DFT results

Y2Ni3IrAs4 (P-4m2) / DFT-r2SCAN / V/N 16.4 Å^3/atom
Ge14Si17Zn (Pm) / DFT-r2SCAN / V/N 21.3 Å^3/atom
C9H20Cl4N4O2Si (P2_1) / r²SCAN+rVV10 / V/N 10.2 Å^3/atom
CuLaRaS3 (Cmcm) / r²SCAN+rVV10 / V/N 25.6 Å^3/atom